Computed values

Compound & Method & Remark & Result \\
\hline
Ag(111)–Mo$_2$N(100) interface & r2SCAN+rVV10 & - & work of separation W$_{sep}$ 2.27 J m⁻²; effective work of adhesion min(W$_{sep}$, 2γ_metal) 2.27 J m⁻²; equilibrium contact angle 33 degrees; film–substrate separation 2.46 angstrom \\
Ag(001)–NiSi(210) interface & r2SCAN+rVV10 & - & work of separation W$_{sep}$ 2.31 J m⁻²; effective work of adhesion min(W$_{sep}$, 2γ_metal) 2.31 J m⁻²; equilibrium contact angle 38 degrees; film–substrate separation 1.67 angstrom \\
SrCaGe(101)/SiSe$_2$(100) junction & r2SCAN+rVV10 & - & work of separation W$_{sep}$ 0.41 J m⁻²; smallest cross-interface atomic separation 2.45 angstrom; interface dipole -1.21 eV \\
hexagonal MoTe$_2$(0001)/La$_4$Ti$_3$O$_{12}$(0001) junction & r2SCAN+rVV10 & - & work of separation W$_{sep}$ 0.41 J m⁻²; smallest cross-interface atomic separation 3.39 angstrom; interface dipole 0.30 eV \\
MnPt(110)/Sr$_2$PdO$_3$(001) junction & r2SCAN+rVV10 & this method failed a lab check: work of separation & work of separation W$_{sep}$ 1.87 J m⁻² \\
Ga$_2$Te$_5$(101)/MgGeAs$_2$(110) junction & r2SCAN+rVV10 & - & work of separation W$_{sep}$ 0.86 J m⁻²; smallest cross-interface atomic separation 2.41 angstrom; interface dipole -0.20 eV \\
ZrSiSe(001)/Cu$_2$ZnSiS$_4$(010) junction & r2SCAN+rVV10 & this method failed a lab check: work of separation & work of separation W$_{sep}$ 0.33 J m⁻² \\
P-62m Pd2Si(0001) on P63/mmc Ti2GaC(0001) & r2SCAN+rVV10 & - & work of separation W$_{sep}$ 4.25 J m⁻²; smallest cross-interface atomic separation 2.50 angstrom; contact potential difference -0.27 eV \\